## TaIrAl2 [Fm-3m]
r2SCAN results
formation energy: -0.4 eV/atom